Calculated properties

We ran r2SCAN+U and HSE06 on MgMn4O8 [Pc] and found that its frequency of the strongest IR mode is 479 cm⁻¹, its intensity of the strongest infrared line is 1391 km/mol, its total infrared absorption intensity is 10334 km/mol and its largest ωLO among the polar modes is 725 cm⁻¹.
When AlVSbO6 [P42nm] is calculated with r2SCAN+U and HSE06, the frequency of the strongest IR mode is 258 cm⁻¹, the intensity of the strongest infrared line is 2197 km/mol, the total infrared absorption intensity is 11195 km/mol and the largest ωLO among the polar modes is 842 cm⁻¹.
When monoclinic CaMn3(P2O7)2 [#14] is calculated with r2SCAN+U and HSE06, the frequency of the strongest IR mode is 1000 cm⁻¹, the intensity of the strongest infrared line is 1363 km/mol, the total infrared absorption intensity is 14993 km/mol and the largest ωLO among the polar modes is 1230 cm⁻¹.
We ran r2SCAN+U and HSE06 on monoclinic La2FeGaO6 [#14] and found that its frequency of the strongest IR mode is 261 cm⁻¹, its intensity of the strongest infrared line is 1441 km/mol, its total infrared absorption intensity is 9965 km/mol and its largest ωLO among the polar modes is 655 cm⁻¹.